First-principles data

trigonal Nb$_2$W$_2$S$_7$Se (P3m1), uniaxial strain ∥ [1-100]: +3%
functional: rev-vdW-DF2
remark: doubtful
density of electronic states g(E) within roughly 0.4 eV on either side of the Fermi level: 0.366 states/eV per atom

diamond-cubic Ge
functional: PBEsol
remark: doubtful
density of electronic states g(E) within roughly 0.4 eV on either side of the Fermi level: 0.042 states/eV per atom

monoclinic HfZrTi$_2$Mo$_2$N$_6$ (Pm), (001) in-plane biaxial strain of +2%, no out-of-plane cell relaxation
functional: r²SCAN
density of electronic states g(E) within roughly 0.4 eV on either side of the Fermi level: 0.297 states/eV per atom
strain energy per atom: 15.24 meV atom⁻¹
average in-plane normal stress (+ tensile, − compressive): 11.33 GPa

monoclinic Pt$_4$Ni$_4$GeSi$_7$ (Pm)
functional: LDA
density of electronic states g(E) within roughly 0.4 eV on either side of the Fermi level: 0.322 states/eV per atom

hexagonal titanium tungsten nitride (TiWN$_2$) (P-6m2), P-6m2 ordered phase, 8% dissimilar pairs
functional: MS2
density of electronic states g(E) within roughly 0.4 eV on either side of the Fermi level: 0.541 states/eV per atom

monoclinic Ta$_7$NbC$_2$N$_2$ (Pm)
functional: PBEsol
density of electronic states g(E) within roughly 0.4 eV on either side of the Fermi level: 0.362 states/eV per atom

orthorhombic intermetallic IrIn$_2$ (Fddd), (010) in-plane biaxial strain of -0.8%
functional: PBE
density of electronic states g(E) within roughly 0.4 eV on either side of the Fermi level: 0.536 states/eV per atom
strain energy per atom: 1.634 meV atom⁻¹
average in-plane normal stress (+ tensile, − compressive): -1.504 GPa

tetragonal hafnium zirconium niobium oxide (Hf$_2$ZrNbO$_8$) (P-4m2)
functional: PBE
remark: doubtful
density of electronic states g(E) within roughly 0.4 eV on either side of the Fermi level: 0.263 states/eV per atom

rhombohedral Pd$_4$Se$_3$S$_5$ (R3), (0001) in-plane biaxial strain of +0.8%
functional: MS2
density of electronic states g(E) within roughly 0.4 eV on either side of the Fermi level: 0.586 states/eV per atom

ZrTiV2Co4Si4 (Pm), +2% biaxial strain in the (001) plane
functional: r²SCAN
density of electronic states g(E) within roughly 0.4 eV on either side of the Fermi level: 0.726 states/eV per atom
strain energy per atom: 10.92 meV atom⁻¹
average in-plane normal stress (+ tensile, − compressive): 6.630 GPa

orthorhombic WGeSi (Amm2)
functional: WC
density of electronic states g(E) within roughly 0.4 eV on either side of the Fermi level: 0.206 states/eV per atom

trigonal magnesium cadmium mercury oxide (Mg$_2$CdHg$_3$O$_6$) (P3m1)
functional: r²SCAN
remark: doubtful
density of electronic states g(E) within roughly 0.4 eV on either side of the Fermi level: 0.049 states/eV per atom

orthorhombic cobalt tungsten phosphide (CoWP) (Pnma), pressure: 6 GPa
functional: LDA
density of electronic states g(E) within roughly 0.4 eV on either side of the Fermi level: 0.596 states/eV per atom

orthorhombic intermetallic MnFe$_2$Pt$_4$Ni$_5$ (Pmm2)
functional: r²SCAN
density of electronic states g(E) within roughly 0.4 eV on either side of the Fermi level: 0.521 states/eV per atom
spin polarization ratio near the Fermi energy: -39.70 %
maximum site-projected spin moment: 3.655 Bohr magnetons

Ba10InAl10Pb (Pmm2)
functional: r²SCAN
density of electronic states g(E) within roughly 0.4 eV on either side of the Fermi level: 0.501 states/eV per atom

tetragonal lead cadmium zinc selenide (Pb$_2$Cd$_3$ZnSe$_6$) (P4/mmm)
functional: LDA
density of electronic states g(E) within roughly 0.4 eV on either side of the Fermi level: 0.240 states/eV per atom

tetragonal silver indium bismuth oxide (AgInBi$_2$O$_7$) (I-4m2), pressure: 2.5 GPa
functional: PBE
density of electronic states g(E) within roughly 0.4 eV on either side of the Fermi level: 0.194 states/eV per atom

trigonal tantalum niobium molybdenum carbide (Ta$_2$Nb$_3$MoC$_6$) (P3m1)
functional: r²SCAN
density of electronic states g(E) within roughly 0.4 eV on either side of the Fermi level: 0.357 states/eV per atom

SrPbRu2O6 (Imm2)
functional: r2SCAN+rVV10
density of electronic states g(E) within roughly 0.4 eV on either side of the Fermi level: 0.319 states/eV per atom
spin polarization ratio near the Fermi energy: -75.82 %
maximum site-projected spin moment: 1.128 Bohr magnetons

trigonal tantalum titanium selenide (TaTiSe$_4$) (P-3m1)
functional: vdW-DF
density of electronic states g(E) within roughly 0.4 eV on either side of the Fermi level: 0.536 states/eV per atom

NbW3S8 (Cm)
functional: LAK
density of electronic states g(E) within roughly 0.4 eV on either side of the Fermi level: 0.272 states/eV per atom

monoclinic zirconium titanium molybdenum sulfide (Zr$_2$TiMoS$_8$) (P2/m), uniaxial strain ∥ [100]: -2%
functional: rev-vdW-DF2
density of electronic states g(E) within roughly 0.4 eV on either side of the Fermi level: 0.395 states/eV per atom
strain energy per atom: 3.615 meV atom⁻¹
stress along the uniaxial loading direction (positive for tension): -2.801 GPa

rhombohedral magnesium manganese sulfide (MgMn$_4$S$_6$) (R-3), (0001) in-plane biaxial strain of -3.6%
functional: r²SCAN
density of electronic states g(E) within roughly 0.4 eV on either side of the Fermi level: 0.454 states/eV per atom
spin polarization ratio near the Fermi energy: -5.70 %
maximum site-projected spin moment: 3.595 Bohr magnetons

one-dimensional long-period superstructure PdCu$_3$ (P4/mmm), pressure: 4.5 GPa
functional: r²SCAN
density of electronic states g(E) within roughly 0.4 eV on either side of the Fermi level: 0.266 states/eV per atom

orthorhombic Ti$_2$Mo$_2$Ge$_3$Si$_5$ (Amm2)
functional: revTPSS
density of electronic states g(E) within roughly 0.4 eV on either side of the Fermi level: 0.450 states/eV per atom

trigonal iron cobalt nickel germanide (Fe$_3$Co$_4$Ni$_2$Ge$_3$) (P-3m1)
functional: LDA
density of electronic states g(E) within roughly 0.4 eV on either side of the Fermi level: 1.109 states/eV per atom
spin polarization ratio near the Fermi energy: -53.92 %
maximum site-projected spin moment: 2.689 Bohr magnetons

hexagonal aluminum tantalum telluride (AlTaTe$_4$) (P-6m2)
functional: r2SCAN+rVV10
density of electronic states g(E) within roughly 0.4 eV on either side of the Fermi level: 0.637 states/eV per atom

trigonal cobalt copper oxide (CoCu$_4$O$_5$) (P3m1)
functional: PBEsol
density of electronic states g(E) within roughly 0.4 eV on either side of the Fermi level: 0.972 states/eV per atom
spin polarization ratio near the Fermi energy: -10.76 %
maximum site-projected spin moment: 2.333 Bohr magnetons

orthorhombic intermetallic RuCuAl$_2$ (Cmmm)
functional: PBE
density of electronic states g(E) within roughly 0.4 eV on either side of the Fermi level: 0.523 states/eV per atom

NbPI (P-6m2)
functional: LAK
density of electronic states g(E) within roughly 0.4 eV on either side of the Fermi level: 0.550 states/eV per atom

tetragonal titanium cobalt antimonide (Ti$_5$CoSb$_2$) (I4/mcm), (100) in-plane biaxial strain of -1.5%
functional: r2SCAN+rVV10
density of electronic states g(E) within roughly 0.4 eV on either side of the Fermi level: 1.136 states/eV per atom

ScBAs2 (Cm)
functional: PBE
density of electronic states g(E) within roughly 0.4 eV on either side of the Fermi level: 0.257 states/eV per atom